First-principles data

L10 platinum manganese, transition: Néel
functional: PBE linear response
paramagnetic Curie temperature θp from linear-response theory: -901 K
spin-wave bandwidth (linear response): 230 meV
linear-response magnon speed: 51.6 km s⁻¹

tetragonal CoMnSe2 (P-4m2), transition: Néel
functional: r²SCAN linear response
paramagnetic Curie temperature θp from linear-response theory: -780 K

Mn2NiAuSb2 (P-4m2), transition: Curie
functional: PBE linear response
paramagnetic Curie temperature θp from linear-response theory: 451 K
spin-wave bandwidth (linear response): 69 meV

α-manganese arsenide (P63/mmc), transition: Curie
functional: PBE linear response
paramagnetic Curie temperature θp from linear-response theory: 733 K
spin-wave bandwidth (linear response): 242 meV
experiment: Curie-Weiss temperature = 270 K (NiAs type, approximate, from high-temperature NiAs-type region above 398 K)

tetragonal Ba3SrTi2Re2O12 (I-42d), transition: Néel
functional: r²SCAN linear response
paramagnetic Curie temperature θp from linear-response theory: -818 K

rhombohedral Mn2GeRuO6 (R3), transition: Curie
functional: r²SCAN linear response
paramagnetic Curie temperature θp from linear-response theory: -267 K
spin-wave bandwidth (linear response): 309 meV

tetragonal BaMn2As2 (barium manganese arsenide) (I4/mmm), transition: Néel
functional: PBE linear response
paramagnetic Curie temperature θp from linear-response theory: -2877 K
spin-wave bandwidth (linear response): 144 meV
linear-response magnon speed: 52.7 km s⁻¹

SrOs2O6 (C2/m)
functional: r²SCAN linear response
paramagnetic Curie temperature θp from linear-response theory: -992 K

tetragonal TiMn2Ge2 (I4/mmm), transition: Curie
functional: PBE linear response
paramagnetic Curie temperature θp from linear-response theory: 522 K
spin-wave bandwidth (linear response): 202 meV

CuCr3O6 (R3), transition: Curie
functional: r²SCAN linear response
paramagnetic Curie temperature θp from linear-response theory: -175 K
spin-wave bandwidth (linear response): 447 meV

monoclinic CuFeF6 (P21/c), transition: Curie
functional: PBE+U linear response
paramagnetic Curie temperature θp from linear-response theory: -440 K
spin-wave bandwidth (linear response): 269 meV
magnon stiffness (linear response): 725 meV Å²

KFeO2 (Pna21), transition: Néel
functional: r²SCAN linear response
paramagnetic Curie temperature θp from linear-response theory: -1467 K
spin-wave bandwidth (linear response): 177 meV
linear-response magnon speed: 54.2 km s⁻¹